Computed values

MoCl₅ adsorbed on fluorinated rutile SnO₂(110) with 4.7 terminal and 4.7 bridging F per nm², intact molecule, surface coverage 0.78 nm^-2
functional: RPBE-D3//r2SCAN+rVV10
remark: not checked against measurements; the gap nearly closes, so it's sensitive to the cell and method; depends on the slab's thickness
adsorption energy (negative if bound): -0.93 eV

HCOO adsorbate on Ru(101̄5) with a preadsorbed Me-amd density of 2.4 nm⁻², 1.69 nm² cell, Me-amd: N,N'-dimethylacetamidinate
functional: RPBE//rev-vdW-DF2
remark: the same calculation in rev-vdW-DF2 missed its lab check on clean surfaces; the clean surface's cell may differ in width
change in adsorption energy relative to the clean surface (positive = weaker binding): 0.88 eV

monoclinic zirconia, complex formed by Y replacing Zr and Y replacing Zr (Y_Zr–Y_Zr), charge -1, spin 1/2, about C1 symmetry, nucleus: O with 3 Zr at 2.06 to 2.17 Å, 2.69 Å from the atom with the most spin
functional: HSE06
remark: this charge is never the stable one
isotropic ¹⁷O hyperfine constant A_iso: -13.8 MHz
electron–nuclear dipolar coupling constant T for ¹⁷O (A∥ = A_iso + 2T): -12.6 MHz
¹⁷O quadrupolar coupling constant CQ: -1.52 MHz
EFG asymmetry parameter η: 0.63
N↑ − N↓ in the atom's Voronoi cell: 0.073 electrons
integrated s spin density inside the atomic PAW sphere: 0.002 electrons

β-Si3N4(0001) with 6.0 NH2 and 6.0 NH per nm², N atom (in C7H13N2Zr; bonded to 2 C and Zr; accepting an H bond from N) of the adsorbed product of the step N-Zr(C5H5)(NMe2)2* + NH3 → N-Zr(C5H5)(NH2)(NMe2)* + HNMe2 (earlier: ZrCp(NMe2)3 binds at N-H and loses NMe2 as HNMe2), coverage 0.67 per nm²
functional: PBEsol ΔSCF on r2SCAN+rVV10 geometries
remark: not checked against measurements; the product may have lower forms
ΔEB N 1s relative to ZrCp(NMe2)3 in the gas phase, N with 2 C and Zr neighbours, averaged over 3 atoms: -1.06 eV

amorphous indium gallium zinc oxide with an atomic ratio of In:Ga:Zn = 3:1:1, In atom (bonded to 5 O; 3.86 Å from the defect) at an O vacancy holding two H (charge 0; as two H on metals; the missing O was bonded to 2 In and 1 Ga; nearest metals In at 1.8 Å, Ga at 2.0 Å, In at 2.9 Å, Zn at 3.1 Å and In at 3.3 Å)
functional: r²SCAN
remark: such values missed their lab check, which had only other elements; a learned potential made the glass; includes a lasting rearrangement of the glass
¹¹⁵In quadrupolar coupling constant C_Q: 312 MHz
EFG asymmetry parameter η: 0.48

amorphous In-Ga-Zn oxide (In:Ga:Zn = 1:1:2), O atom (bonded to 3 In and 1 Zn; 3.49 Å from the defect) at an O vacancy (charge +2; the missing O was bonded to 1 In and 2 Ga; nearest metals Ga at 1.8 Å, In at 2.4 Å, Ga at 2.7 Å, Ga at 3.2 Å and In at 3.6 Å)
functional: r²SCAN
remark: not checked against measurements; a learned potential made the glass; without the cell's charged background, about 0.2 eV higher per unit of positive charge; with the core hole its sign may differ
O 1s XPS binding energy shift (initial-state approximation) referenced to the mean of all O sites in the defect-free film: -0.24 eV
O 1s BE shift (initial state only, same atom, defective minus pristine): 0.11 eV

alpha-gallium nitride, Rh replacing Ga (Rh_Ga), charge 0, spin 1, about C3v symmetry, nucleus: Ga with 4 N at 1.94 to 1.96 Å, 3.22 Å from the atom with the most spin, mean of 3 alike
functional: r2SCAN on HSE06 geometries
remark: the isotropic part lacks core polarization; in a test radical the isotropic part was over 25% off the all-electron value
⁶⁹Ga isotropic hyperfine coupling: 21.2 MHz
axial hyperfine coupling constant b of ⁶⁹Ga (with A∥ = a + 2b): 1.42 MHz

SiO₂ (amorphous, surface OH: 4.1 nm⁻²), band of the Si-O stretch of OH bonded to Si (mixed with the motion of the slab's own bonds; the higher in wavenumber of 2 such; 4 modes per cell) at the reacting site before the step O-H* + O-MoOCl3* → (O)2MoOCl2* + HCl (earlier: MoOCl4 binds at O-H and loses Cl as HCl), 1.5 nm² per periodic cell
functional: rev-vdW-DF2
remark: one small patch, and a learned potential made the glass
mean bond length ⟨r⟩ of the stretching bonds: 1.614 Å

H-terminated diamond(111), reaction NH2(g) + H* → NH3(g) (abstraction by a radical) at a surface C atom, in-plane supercell area 0.88 nm²
functional: r2SCAN+rVV10
Bader charge on the reacting C atom in the transition state: -0.10 e
Bader charge on the reacting H atom in the transition state: 0.21 e
Bader charge on the reacting N atom in the transition state: -0.89 e

amorphous gallium-zinc oxide (1:1 Ga:Zn), Zn atom (bonded to 3 O; to 4 O without the defect; 1.61 Å from the defect) at an O vacancy (charge 0; the missing O was bonded to 1 Ga and 3 Zn; nearest metals Zn at 1.6 Å, Ga at 1.6 Å, Zn at 1.8 Å, Ga at 3.0 Å and Zn at 3.0 Å)
functional: r²SCAN
remark: such values missed their lab check; a learned potential made the glass
QCC C_Q for Zn-67: -14.4 MHz
EFG asymmetry parameter η: 0.27

2H-tungsten diselenide, N replacing Se (N_Se), 2H polytype, at the measured lattice, charge 0, C3v symmetry, local vibrational mode: the highest of 3
functional: PBEsol
ν_harm: 576 cm⁻¹

*RuH₂ + *H → *RuH + *H₂ on the mixed Al/Ru-terminated RuAl(110) surface
functional: harmonic transition-state theory on r2SCAN+rVV10//rev-vdW-DF2
remark: the same calculation in rev-vdW-DF2 missed its lab check on barriers; probably too high; only an estimate, as no saddle converged; the slab's lower magnetic state isn't used
log10(k_rev/s⁻¹) at 300 °C, per site at unit coverages: 3.0